Computed values

Q: What does HSE06 at r²SCAN's lattice give for a complex of substitutional Ga and a C interstitial in diamond cubic Si (charge 0, C2v symmetry, local vibrational mode: the 2nd highest of 2, mainly a stretch of Ga-C)?
A: The harmonic vibrational frequency (64-site supercell, single k-point) is 662 cm^-1.

Q: What does HSE06 at r²SCAN's lattice give for As on Si's site next to Mg on Si's site in 4H-SiC (P63mc) (4H polytype, charge +1, Cs symmetry, local vibrational mode: the highest of 4, mostly of atoms other than the defect's Mg, in a phonon gap) (remark: its lab check passed, but had no case like this)?
A: The harmonic vibrational wavenumber is 702 cm^-1.

Q: What does RPBE at r²SCAN's lattice give for a complex of a B-for-Si substitution and a N-for-O substitution in α-quartz SiO2 (P3221, #154) (charge +1, C1 symmetry, local vibrational mode: the highest of 3) (remark: its lab check passed, but had no case like this)?
A: The harmonic vibrational wavenumber is 1460 cm^-1.

Q: What does HSE06 at r²SCAN's lattice give for a N-for-O substitution in wurtzite ZnO (P63mc, #186) (charge -1, C3v symmetry, local vibrational mode: the 3rd highest of 3, mostly of atoms other than the defect's N, in a phonon gap) (remark: its lab check passed, but had no case like this)?
A: The harmonic vibrational wavenumber is 285 cm^-1.

Task: estimate the PBEsol result for the band of the scissor of NH2 bonded to Si (5 modes per cell) on NH2/NH-terminated amorphous Si3N4 (4.3 NH2/nm², 4.3 NH/nm²) (1.2 nm² supercell) (remark: such values missed their lab check in r2SCAN+rVV10; one small patch, and a learned potential made the glass).
Answer: intensity-weighted mean harmonic frequency 1484 cm^-1

Q: What does r²SCAN+rVV10 give for the band of the Hf-O stretch of OH bonded to Hf (mixed with the torsion of OH bonded to Hf; one mode per cell) at the reacting site before the step OH* + aniline → NHPh* + H2O on hydroxylated monoclinic HfO2(-111), with 2.3 terminal OH and 2.3 bridging OH per nm² (1.3 nm² cell) (remark: such values missed their lab check in r2SCAN+rVV10)?
A: The ω_harm is 536 cm^-1.

Q: What does PBEsol give for the band of the symmetric Si-Cl stretch of Cl bonded to Si (one mode per cell) at the reacting site after the step SiH2Cl2(g) → SiHCl2* + H* (at two bonded surface atoms (bare Ge and bare Ge)) on otherwise hydrogen-terminated Ge(110) surface (1.4 nm² supercell) (remark: the product may have lower forms)?
A: The ω_harm is 505 cm^-1.

Q: What does ωB97X-D3(BJ) give for gaseous Ge(O)H2⁻ (doublet, anion of: dihydridooxogermanium)?
A: The harmonic frequency 1 of 6 (lowest to highest) is 622 cm^-1, the harmonic frequency 2 of 6 (lowest to highest) is 624 cm^-1, the harmonic frequency 3 of 6 (lowest to highest) is 839 cm^-1, the harmonic frequency 4 of 6 (lowest to highest) is 867 cm^-1, the harmonic frequency 5 of 6 (lowest to highest) is 1812 cm^-1 and the harmonic frequency 6 of 6 (lowest to highest) is 1818 cm^-1.

Q: What does RPBE at r²SCAN's lattice give for a complex of an O-for-F substitution and a F vacancy defect in α-CaF2 (charge 0, C2v symmetry, local vibrational mode: the 2nd highest of 3) (remark: may lie within the host's longitudinal optical band)?
A: The harmonic vibrational wavenumber is 453 cm^-1.

Q: What does ωB97X-D3(BJ) give for gaseous MoClBr (name: bromochloromolybdenum)?
A: The harmonic frequency 1 of 3 (lowest to highest) is 63 cm^-1, the harmonic frequency 2 of 3 (lowest to highest) is 287 cm^-1 and the harmonic frequency 3 of 3 (lowest to highest) is 412 cm^-1.

Task: estimate the r2SCAN result for C on Al's site next to C on Al's site in α-Al2O3 (R-3c) (charge +2, Ci symmetry, local vibrational mode: the 4th highest of 6, shared by the defect's C and C) (remark: its lab check passed, but had no case like this).
Answer: harmonic vibrational wavenumber 1327 cm^-1 and harmonic wavenumber for ¹²C → ¹³C isotopic substitution at both C sites of the defect 1288 cm^-1

Q: What does ωB97X-D3(BJ) give for gaseous LaOBr (name: bromooxolanthanum)?
A: The harmonic frequency 1 of 3 (lowest to highest) is 115 cm^-1, the harmonic frequency 2 of 3 (lowest to highest) is 232 cm^-1 and the harmonic frequency 3 of 3 (lowest to highest) is 820 cm^-1.

Q: What does RPBE give for a complex of a C-for-S substitution and a H interstitial in molybdenite (MoS2) (P63/mmc, #194) (2H polytype, at the measured lattice, charge -1, C3v symmetry, local vibrational mode: the 2nd highest of 5, a bend or wag of H across its bond to C, 2-fold degenerate)?
A: The harmonic vibrational wavenumber is 834 cm^-1.

Q: What does PBEsol give for the band of the torsion of NH2 bonded to Ga (the 4th highest in wavenumber of 4 such; 2 modes per cell) on GaN(0001) surface with 75% of the surface Ga sites terminated by NH2 and 25% by NH3 (1.0 nm² supercell) (remark: the slab has an unscreened polarization field; less sure, as it couples to atoms that were held)?
A: The intensity-weighted mean harmonic frequency is 363 cm^-1.

Task: estimate the PBEsol result for the band of the bend of SH bonded to three Zn (mixed with the rock of SH2 bonded to Zn; bend of SH bonded to Zn; 5 modes per cell) on zincblende ZnS(110) surface with one H2S adsorbed per surface Zn atom and 1/3 of the molecules dissociated to SH + H (1.2 nm² supercell).
Answer: intensity-weighted mean harmonic frequency 583 cm^-1

Task: estimate the PBEsol result for the band of the umbrella of CH3 bonded to N (3 modes per cell) at the reacting site after the step N-H* + Hf(NEtMe)4 → N-Hf(NEtMe)3* + HNEtMe on AlN(10-10) with 1 ML NH2 atop surface Al and 1 ML H atop surface N (one per site) (0.9 nm² supercell) (remark: the product may have lower forms).
Answer: intensity-weighted mean harmonic frequency 1368 cm^-1